{"formula": "rock salt AlN with B on 4.17% of the cation sites and Y on 4.17% of the cation sites", "case": "stress-free, one quasi-random Al44B2Y2N48 cell", "xc": "r²SCAN+rVV10", "N effective coordination number": 5.2, "mean bond length at N sites [angstrom]": 1.971}
{"formula": "bare In0.5Ga0.5As(110)", "case": "Cl atom (bonded to Cl, and to Ga of the surface) of intact adsorbed Cl2, coverage 0.69 per nm²", "xc": "HSE06 ΔSCF on r²SCAN+rVV10 geometries", "remark": "its lab check passed, but had no case like this; the alloy is an ordered stand-in; at best metastable, as a reacted form is lower; less sure, as electrons probably drifted into a level that the hole pulls down", "Cl 2p3/2 BE (vs. E_vac of the adsorbate-free surface, one-point calibration to experiment) [eV]": 203.91}
{"formula": "trigonal tungsten hemicarbide", "sg": "P-31m, trigonal", "case": "germanium diffusion via vacancies, on the W sublattice, in a pair with one W vacancy", "xc": "RPBE on r²SCAN geometries", "remark": "the same calculation in r2SCAN missed its lab check", "extrinsic diffusion activation energy (fixed vacancy concentration) [eV]": 1.79}
{"formula": "Ti(N(CH3)2)4 adsorbed on Si-terminated C54-TiSi2(111) precovered with 7.7 CH3 per nm²", "case": "A = 1.82 nm²", "xc": "r²SCAN+rVV10//rev-vdW-DF2", "remark": "the same calculation in rev-vdW-DF2 missed its lab check on clean surfaces; the surface itself rearranges; the clean surface was searched harder than the layer; it binds differently on the clean surface", "adsorption energy penalty vs. the clean surface (positive = weaker binding) [eV]": 1.40}
{"formula": "perovskite BaTiO3 with 2 Ta for Ti and 1 Ba vacancy in 8 formula units", "case": "lowest arrangement found, stress-free, space group Cm, pseudocubic axes a ≤ b ≤ c", "xc": "DFT-LDA", "remark": "the same calculation in r2SCAN+rVV10 missed its lab check; the cell is polar, so this may be a frozen ferroelectric's response", "ratio of the soft-mode dielectric strength to the ionic permittivity along a": 0.26, "proportion of the ionic dielectric response along b arising from the soft phonon": 0.26}
{"formula": "gas-phase oxidative addition Ir(EtCp)(CO) + HCl → IrH(EtCp)Cl(CO)", "xc": "r²SCAN-D4//ωB97X-D3(BJ)", "remark": "the same calculation in ωB97M-V missed its lab check on transition metals' reaction enthalpies; strong spin-orbit coupling is left out", "molar reaction enthalpy Δ_rH at T = 298 K [kJ/mol]": -240.2}
{"formula": "Ta", "sg": "Im-3m", "case": "Zr on Ta's site at the 1/2⟨111⟩ edge dislocation, Burgers vector 1/2⟨111⟩, line along ⟨112⟩, glide plane (110), one defect per 8.0 Å of line", "xc": "GGA-PBEsol", "remark": "the same calculation in r2SCAN missed its lab check", "binding energy to the dislocation (positive = attractive) [eV]": 0.62}
{"formula": "elementary step SiCl₃OCH₃* → SiCl₂OCH₃* + Cl* on the Si-terminated ZrSi₂(021) surface, axes c < a < b", "xc": "r²SCAN+rVV10//rev-vdW-DF2", "remark": "the same calculation in rev-vdW-DF2 missed its lab check; the saddle is mainly another motion than the bond's breaking", "apparent activation energy relative to the gas-phase reactant [eV]": -0.22}
{"formula": "c-diindium trioxide", "case": "arsenic substitutional on oxygen (AsO)", "xc": "DD-RSH-CAM", "shortest As–O separation, defect charge +7 [angstrom]": 1.70, "distance of the As atom from the lattice site, charge +7 [angstrom]": 1.75}
{"formula": "MgAl₂O₄ glass", "case": "one Ar atom, at one cell's bottleneck, in a ring of 4 Al, 1 Mg and 5 O atoms, centred 1.29 Å from the nearest atom of the undisturbed glass, closest contact Ar to Al 2.23 Å", "xc": "rev-vdW-DF2 on r²SCAN+rVV10 geometries", "remark": "not checked against measurements; a learned potential made the glass; bonds of the glass change; a lower path may be missing", "energy barrier for permeation from the gas phase to the highest saddle point on the most favourable path through the glass [eV]": 5.52, "bottleneck energy of the easiest diffusion path through the glass, relative to the most stable site [eV]": 3.61}
{"formula": "amorphous InGaZnO4 of low density (4.75 g/cm³)", "case": "O atom (bonded to 1 In, 1 Ga and 1 Zn; 3.73 Å from the defect) at two interstitial H from a split H2 (charge 0; as one H on metal and a hydroxyl; the metals nearest to either H are Zn at 1.9 Å, In at 1.9 Å, Ga at 2.4 Å, In at 2.5 Å and Zn at 3.2 Å)", "xc": "r²SCAN", "remark": "such values missed their lab check; a learned potential made the glass", "¹⁷O quadrupole coupling C_Q (eQV_zz/h) [MHz]": 4.52, "electric field gradient asymmetry parameter": 0.78}
{"formula": "Mo(110) (clean)", "case": "band of the bend of CH bonded to two C and two Mo (mixed with the bend of CH bonded to two C and Mo; C-C stretch of CH bonded to two C and two Mo; the 6th highest in wavenumber of 7 such; 2 modes per cell) at the reacting site after the step RuCp2 → Ru(C5H5)* + C5H5*, simulation cell of 1.1 nm²", "xc": "GGA-PBEsol", "remark": "not checked against measurements; the product may have lower forms", "infrared intensity per cell for polarization perpendicular to the surface [km/mol]": 0.1}
{"formula": "amorphous In-Zn oxide (In:Zn = 1:2)", "case": "Zn atom (bonded to 5 O; 2.62 Å from the defect) at interstitial H (charge +1; as a hydroxyl; nearest metals Zn at 2.5 Å, In at 2.6 Å, Zn at 2.6 Å, Zn at 2.6 Å and In at 3.0 Å)", "xc": "r²SCAN", "remark": "not checked against measurements; a learned potential made the glass; includes a lasting rearrangement of the glass; without the cell's charged background, about 0.2 eV higher per unit of positive charge; with the core hole its sign may differ", "Zn 1s binding energy shift without final-state effects, relative to the Zn average in the defect-free film [eV]": -0.27, "Zn 1s binding energy shift in the initial-state approximation, relative to the same atom without the defect [eV]": 0.04}
{"formula": "clean α-Al₂O₃(1-102) surface", "case": "ordered monolayer of the thiol C6H6S (R-SH → RS* + H*, R = phenyl, H* on a surface anion), 2.74 molecules/nm², 2 per cell", "xc": "r²SCAN+rVV10 on rev-vdW-DF2 geometries", "remark": "not checked against measurements", "average reaction energy per adsorbate (uncoated surface and gas as reference, negative = favourable) [eV]": -2.00}
{"formula": "amorphous In-Ga-Zn-O (In:Ga:Zn = 3:2:1)", "case": "O atom (bonded to 3 In and 1 Ga; 3.69 Å from the defect) at interstitial H (charge +1; as a hydroxyl; nearest metals In at 2.4 Å, In at 2.6 Å, Ga at 3.0 Å, In at 3.1 Å and In at 3.3 Å)", "xc": "HSE06 on r²SCAN geometries", "remark": "such values missed their lab check; a learned potential made the glass", "¹⁷O quadrupole coupling C_Q (eQV_zz/h) [MHz]": 2.61}
{"formula": "amorphous Ga-Zn mixed oxide with a molar Ga-to-Zn ratio of 1:1", "case": "O atom (bonded to 1 Ga and 2 Zn; 3.25 Å from the defect) at interstitial H (charge -1; as a hydroxyl; nearest metals Zn at 2.2 Å, Zn at 2.3 Å, Zn at 2.4 Å, Zn at 2.5 Å and Zn at 2.8 Å)", "xc": "r²SCAN", "remark": "such values missed their lab check; a learned potential made the glass; metals trap two of the electrons; includes a lasting rearrangement of the glass", "¹⁷O quadrupole coupling C_Q (eQV_zz/h) [MHz]": 3.93, "electric field gradient asymmetry parameter": 0.19}